K$_{2}$BaPb (P6$_{3}$/mmc); HSE; calculated bandgap energy: 0.00 eV
CaBr2·H2O (Imm2); HSE; calculated bandgap energy: 5.37 eV
LaHgAlSe$_{4}$ (Ama2); DD-r²SCANH with spin-orbit coupling; calculated bandgap energy: 2.39 eV
Cs2GaSbCl6 (Fm-3m); r²SCAN+rVV10; calculated bandgap energy: 0.53 eV
BaLaIn2 (Cmmm); GGA-PBE; calculated bandgap energy: 0.00 eV
thallium(I) selenide (P31m); HSE; calculated bandgap energy: 1.22 eV
lanthanum borate (Pnma); HSE; calculated bandgap energy: 6.68 eV
TiO(SeO$_{4}$) (C2/c); HSE; calculated bandgap energy: 4.40 eV